DFT results

Q: What does r2SCAN meta-GGA give for an In atom (bonded to 5 O; to 4 O without the defect; 2.72 Å from the defect) at interstitial H (charge -1; as a hydroxyl; nearest metals Zn at 2.4 Å, In at 2.7 Å, Ga at 3.0 Å, Zn at 3.4 Å and Zn at 4.0 Å) in amorphous InGaZnO4 of low density (4.75 g/cm³) (remark: not checked against measurements; a learned potential made the glass; metals trap two of the electrons, and in HSE06 such forms are almost never as stable as charge +1; includes a lasting rearrangement of the glass; without the cell's charged background, about 0.2 eV higher per unit of positive charge; with the core hole its sign may differ)?
A: The initial-state In 1s core-level binding energy shift relative to the In average in the defect-free film is -0.22 eV and the ΔEB(In 1s, initial state) with respect to the same site in the defect-free cell is -0.57 eV.